{"compound": "aqueous conversion of [Ba(C2H5O7P2)(H2O)6]⁻ (distorted dodecahedral, singlet, ligand bound by 2 phosphoryl O, protonated at alcohol O and phosphoryl O) to [Ba(C2H5O7P2)(H2O)7]⁻ (capped square antiprismatic, singlet, ligand bound by 2 phosphoryl O, protonated at alcohol O and phosphoryl O)", "system": "balanced by liquid water; ligand, in any protonation state: 1-hydroxyethane-1,1-diphosphonate", "method": "r²SCAN-D4/SMD//B3LYP-D4 with no outer waters", "remark": "not checked against measurements", "standard free energy change ΔG° at 25 °C [kJ mol⁻¹]": 9.3}
{"compound": "aqueous conversion of [AsO(C2H3O2)2(OH)2]⁻ (trigonal bipyramidal, singlet, ligand bound by 2 carboxyl O) to [As(C2H3O2)2(OH)4]⁻ (octahedral, singlet, ligand bound by 2 carboxyl O)", "system": "balanced by liquid water; ligand, in any protonation state: acetate", "method": "LC-ωPBE-D3(BJ)/SMD//B3LYP-D4 with no outer waters", "remark": "not checked against measurements", "standard free energy change ΔG° at 25 °C [kJ mol⁻¹]": 5.8}
{"compound": "aqueous conversion of [Cd(C2H8N2)2(H2O)2]²⁺ (distorted octahedral, singlet, ligand bound by 4 amine N) to [Cd(C2H8N2)2(H2O)]²⁺ (trigonal bipyramidal, singlet, ligand bound by 4 amine N)", "system": "balanced by liquid water; ligand, in any protonation state: ethylenediamine", "method": "r²SCAN-D4/SMD//B3LYP-D4 with no outer waters", "remark": "not checked against measurements", "standard free energy change ΔG° at 25 °C [kJ mol⁻¹]": 2.5}
{"compound": "aqueous conversion of [WO3(C2H4NO2)(C2H5NO2)]⁻ (distorted octahedral, singlet, ligand bound by 1 amine N and 2 carboxyl O, protonated at amine N) to [WO2(C2H4NO2)(C2H5NO2)(OH)2]⁻ (octahedral, singlet, ligand bound by 1 amine N and 1 carboxyl O, protonated at amine N)", "system": "balanced by liquid water; ligand, in any protonation state: glycinate", "method": "PBE0-D3(BJ)/SMD//B3LYP-D4 with no outer waters", "remark": "not checked against measurements", "standard free energy change ΔG° at 25 °C [kJ mol⁻¹]": 20.0}
{"compound": "the aqueous conversion of [Hf(C7H5O2)(OH)3(H2O)2] (distorted pentagonal bipyramidal, singlet, ligand bound by 2 carboxyl O) to [Hf(C7H5O2)(OH)3(H2O)3] (capped octahedral, singlet, ligand bound by 1 carboxyl O)", "system": "balanced by liquid water; ligand, in any protonation state: benzoate", "method": "r²SCAN-D4/SMD//B3LYP-D4 with no outer waters", "remark": "not checked against measurements", "standard free energy change ΔG° at 25 °C [kJ mol⁻¹]": 14.5}
{"compound": "aqueous conversion of [Ge(C7H4O3)(OH)3]⁻ (trigonal bipyramidal, singlet, ligand bound by 1 carboxyl O and 1 phenolic O) to [Ge(C7H5O3)(OH)4]⁻ (trigonal bipyramidal, singlet, ligand bound by 1 carboxyl O, protonated at phenolic O)", "system": "balanced by liquid water; ligand, in any protonation state: salicylate", "method": "r²SCAN-D4/SMD//B3LYP-D4 with no outer waters", "remark": "not checked against measurements", "standard free energy change ΔG° at 25 °C [kJ mol⁻¹]": -4.8}
{"compound": "aqueous conversion of [Co(C6H6O7)(H2O)3]⁺ (octahedral, singlet, ligand bound by 1 alcohol OH and 2 carboxyl O, protonated at carboxyl O and coordinated alcohol O) to [Co(C6H7O7)(OH)(H2O)2]⁺ (octahedral, quintet, ligand bound by 1 alcohol OH and 2 carboxyl O, protonated at carboxyl O ×2 and coordinated alcohol O)", "system": "balanced by liquid water; ligand, in any protonation state: citrate", "method": "ωB97M-V/SMD//B3LYP-D4 with no outer waters", "remark": "not checked against measurements; a species may have a lower form", "standard free energy change ΔG° at 25 °C [kJ mol⁻¹]": 61.6}
{"compound": "aqueous conversion of [Mg(C3H2O4)(OH)(H2O)3]⁻ (octahedral, singlet, ligand bound by 2 carboxyl O) to [Mg(C3H2O4)(OH)(H2O)4]⁻ (octahedral, singlet, ligand bound by 1 carboxyl O)", "system": "balanced by liquid water; ligand, in any protonation state: malonate", "method": "LC-ωPBE-D3(BJ)/SMD//B3LYP-D4 with no outer waters", "remark": "not checked against measurements", "standard free energy change ΔG° at 25 °C [kJ mol⁻¹]": 20.1}
{"compound": "the aqueous conversion of [VO(NH2OH)(H2O)4]²⁺ (distorted octahedral, doublet, ligand bound by 1 O on N, protonated at amine N) to [VO(NH2OH)(H2O)3]²⁺ (trigonal bipyramidal, doublet, ligand bound by 1 O on N, protonated at amine N)", "system": "balanced by liquid water; ligand, in any protonation state: hydroxylamine", "method": "LC-ωPBE-D3(BJ)/SMD//B3LYP-D4 with no outer waters", "remark": "not checked against measurements", "standard free energy change ΔG° at 25 °C [kJ mol⁻¹]": 7.9}
{"compound": "aqueous conversion of [Cu(NO3)3(H2O)2]⁻ (square pyramidal, doublet, ligand bound by 3 O) to [Cu(NO3)3(H2O)]⁻ (octahedral, doublet, ligand bound by 5 O)", "system": "balanced by liquid water; ligand, in any protonation state: nitrate", "method": "LC-ωPBE-D3(BJ)/SMD//B3LYP-D4 with no outer waters", "remark": "not checked against measurements", "standard free energy change ΔG° at 25 °C [kJ mol⁻¹]": -3.3}
{"compound": "aqueous conversion of [Y(C4H5O6)(H2O)6]²⁺ (dodecahedral, singlet, ligand bound by 1 alcohol OH and 1 carboxyl O, protonated at alcohol O, carboxyl O and coordinated alcohol O) to [Y(C4H5O6)(H2O)5]²⁺ (dodecahedral, singlet, ligand bound by 2 alcohol OH and 1 carboxyl O, protonated at carboxyl O and coordinated alcohol O ×2)", "system": "balanced by liquid water; ligand, in any protonation state: L-tartrate", "method": "r²SCAN-D4/SMD//B3LYP-D4 with no outer waters", "remark": "not checked against measurements", "standard free energy change ΔG° at 25 °C [kJ mol⁻¹]": 20.4}
{"compound": "aqueous conversion of [Ce(C5H7O2)(H2O)6]³⁺ (square antiprismatic, singlet, ligand bound by 2 carbonyl O) to [Ce(C5H7O2)(H2O)8]³⁺ (bicapped square antiprismatic, singlet, ligand bound by 2 carbonyl O)", "system": "balanced by liquid water; ligand, in any protonation state: acetylacetonate", "method": "LC-ωPBE-D3(BJ)/SMD//B3LYP-D4 with no outer waters", "remark": "not checked against measurements", "standard free energy change ΔG° at 25 °C [kJ mol⁻¹]": 47.2}
{"compound": "aqueous conversion of [TeF3(OH)(H2O)] (square pyramidal, singlet) to [TeF3(OH)(H2O)2] (octahedral, singlet)", "system": "balanced by liquid water", "method": "ωB97M-V/SMD//B3LYP-D4 with 12 explicit outer waters and a learned potential's vibrations", "remark": "not checked against measurements; unsure by about 10 kJ/mol", "standard free energy change ΔG° at 25 °C [kJ mol⁻¹]": 4.0}
{"compound": "the aqueous conversion of [HfCl3(H2O)4]⁺ (pentagonal bipyramidal, singlet) to [HfCl3(H2O)3]⁺ (octahedral, singlet)", "system": "balanced by liquid water", "method": "r²SCAN-D4/SMD//B3LYP-D4 with no outer waters", "remark": "not checked against measurements", "standard free energy change ΔG° at 25 °C [kJ mol⁻¹]": 5.8}
{"compound": "aqueous conversion of [Fe(C4H5O6)(H2O)4]⁺ (octahedral, quintet, ligand bound by 1 alcohol OH and 1 carboxyl O, protonated at alcohol O, carboxyl O and coordinated alcohol O) to [Fe(C4H5O6)(H2O)5]⁺ (octahedral, quintet, ligand bound by 1 carboxyl O, protonated at alcohol O ×2 and carboxyl O)", "system": "balanced by liquid water; ligand, in any protonation state: L-tartrate", "method": "r²SCAN-D4/SMD//B3LYP-D4 with no outer waters", "remark": "not checked against measurements", "standard free energy change ΔG° at 25 °C [kJ mol⁻¹]": -1.6}
{"compound": "aqueous conversion of [TaO(C7H4O3)(OH)2(H2O)]⁻ (distorted octahedral, singlet, ligand bound by 1 carboxyl O and 1 phenolic O) to [TaO(C7H4O3)(OH)2]⁻ (square pyramidal, singlet, ligand bound by 1 carboxyl O and 1 phenolic O)", "system": "balanced by liquid water; ligand, in any protonation state: salicylate", "method": "r²SCAN-D4/SMD//B3LYP-D4 with no outer waters", "remark": "not checked against measurements", "standard free energy change ΔG° at 25 °C [kJ mol⁻¹]": 8.4}